First-principles data

HISS gives the complex formed by antisite Si on the C sublattice and F in an interstitial position in 4H-SiC (hexagonal C site, spin moment 0 μB in charge state +1 and 1 μB in charge state 0, metastable in charge state +1) (remark: one charge is never the lowest (negative U); one vibration describes it poorly; from an extrapolated curve; such barriers missed their lab check, and real ones can be far lower) a classical e⁻ capture barrier (CCD curve crossing, q_initial = +1) of 0.00 eV, a Marcus-theory energy barrier to electron capture, initial charge +1 of 0.01 eV and a Marcus activation energy for hole capture by the defect in charge state 0 of 0.07 eV.